Computed values

According to r2SCAN+rVV10, benzene adsorbed on amorphous Al2O3 with 7.2 OH per nm² (adsorbed without dissociation, 0.90/nm²) (remark: not checked against measurements; one small patch, and a learned potential made the glass; the surface is metastable, as it has a lower form) has an E_slab+ads − E_slab − E_ads,free of -0.68 eV.
According to a mean-field microkinetic model on rev-vdW-DF2 (worse than guessing on published processes), thermal ALD of Mo on Mo(110) from MoOCl3, then CH3CH2OH (doses: 10 Pa for 2 s then 100 Pa for 10 s, with 5 s purges) (remark: this model missed its lab check; saturation is unsure, as dense layers rebuild the surface; no growth of Mo; that may be false, as this functional puts deposition too far uphill; not yet steady) has a net number of Mo atoms deposited per unit area per cycle at 200 °C of 0.0050 atoms/nm².